Computed values

a collision-limit estimate on CCSD(T)//PBE0-D3(BJ) with Lindemann falloff predicts that the gas-phase reaction PtF5 → PtF4 + F (remark: not checked against measurements; the program warned about an electronic state; spin-orbit coupling is treated only roughly) has an upper bound on the rate constant as log10(k/s⁻¹), 300 °C, 100 Pa N2 of 2.3. a collision-limit estimate on CCSD(T)//PBE0-D3(BJ) with Lindemann falloff gives the gas-phase reaction RuCl3 → RuCl2 + Cl (remark: not checked against measurements; the program warned about an electronic state; spin-orbit coupling is treated only roughly) an upper bound on the rate constant as log10(k/s⁻¹), 300 °C, 100 Pa N2 of -8.0.